DFT results

hydroxylated monoclinic HfO<sub>2</sub>(-111) surface (2.3 terminal OH/nm², 2.3 bridging OH/nm²), O atom (bonded to C) of intact adsorbed tricarbonyl(2,3-dimethylbutadiene)ruthenium, adsorption density 0.76 nm⁻² | r²SCAN ΔSCF on r²SCAN+rVV10 geometries (remark: its lab check passed, but had no case like this) | E<sub>B</sub>(O 1s) (adsorbate-free surface E<sub>vac</sub> = 0, calibrated to one experimental line) 539.30 eV | O 1s CLS relative to the substrate component 4.09 eV | O 1s XPS shift due to initial-state effects, measured from the substrate's own peak 3.14 eV | final-state (screening) contribution to the O 1s binding energy shift from the substrate line 0.95 eV